{"compound": "Zn2CuCd", "space_group": "No. 123", "method": "PBEsol", "density of states within about 0.2 eV of the Fermi level [states/eV per atom]": 0.197, "shear modulus (Hill average) [GPa]": 25.07, "Young's modulus (Hill average) [GPa]": 69.18, "elastic constant C11 [GPa]": 115.1, "elastic constant C12 [GPa]": 96.66, "elastic constant C13 [GPa]": 89.15}
{"compound": "Ta3Ti3C4Si2", "space_group": "No. 156", "method": "PBEsol", "resistivity at 300 K [μΩ cm]": 26.9}
{"compound": "In3Pd2NiCa6", "space_group": "No. 65", "method": "HSE06", "volume [Å³ per atom]": 25.1}
{"compound": "InYAgNaI6", "space_group": "No. 146", "system": "(0001) biaxial strain, ε = +2%", "method": "MN15", "computed band gap [eV]": 4.66}
{"compound": "I2Br", "space_group": "C2", "method": "PET-OMat-S+D3(BJ) (machine-learned potential)", "volume [Å³ per atom]": 39.2}
{"compound": "AgZnPd10", "space_group": "No. 12", "method": "optB86b-vdW", "density of states within about 0.4 eV of the Fermi level [states/eV per atom]": 1.281}
{"compound": "Ta3W2Mo", "space_group": "P3m1", "method": "r2SCAN", "lattice constant a [Å]": 4.585, "lattice constant c [Å]": 5.520, "density [g/cm³]": 16.63, "mean distance to the nearest neighbour [Å]": 2.739}
{"compound": "MgSb2", "space_group": "Pna21", "method": "WC", "volume [Å³ per atom]": 36.0}
{"compound": "AuAsTe4", "space_group": "No. 12", "system": "uniaxial strain ε = +1.5% along [100]", "method": "PBEsol", "lowest optical phonon at the zone centre (negative if imaginary) [cm⁻¹]": 45.26}
{"compound": "LaRuSi3", "space_group": "I4mm", "method": "HSE06", "density of states within about 0.2 eV of the Fermi level [states/eV per atom]": 0.293}
{"compound": "L12 TiAl3", "space_group": "Pm-3m", "method": "PET-OMAD-S (machine-learned potential)", "energy of formation [eV per atom]": -0.37, "expt.": "TiAl3 (I4/mmm): formation enthalpy = -145.6 kJ/mol, or -0.3773 eV/atom (300 K)"}
{"compound": "CuAgSb", "space_group": "No. 216", "method": "optB88-vdW", "density of states within about 0.2 eV of the Fermi level [states/eV per atom]": 0.387, "mean Fermi velocity [10⁵ m/s]": 8.806}
{"compound": "As3PTe6", "space_group": "No. 8", "method": "mBEEF", "remark": "doubtful: it includes the strain energy of another functional's geometry", "energy of mixing from As2Te3 and P2Te3 in the C2/m structure [meV/atom]": -1.352}
{"compound": "half-Heusler IrTiAs", "method": "PBEsol", "elastic constant C44 [GPa]": 80.63, "Poisson's ratio (Hill average)": 0.343, "longitudinal speed of sound in a polycrystal [km/s]": 5.146, "transverse speed of sound in a polycrystal [km/s]": 2.518, "elastic Debye temperature [K]": 327.9}
{"compound": "In2TlAl2Sb5", "space_group": "Imm2", "method": "HSE06", "computed smallest direct gap [eV]": 0.476}
{"compound": "AlGa3In2As6", "space_group": "No. 25", "method": "r2SCAN", "lowest optical phonon at the zone centre (negative if imaginary) [cm⁻¹]": 48.30, "mean lattice thermal conductivity at 300 K [W/(m K)]": 17.80, "mean lattice thermal conductivity at 300 K with a single isotope of each element [W/(m K)]": 17.91}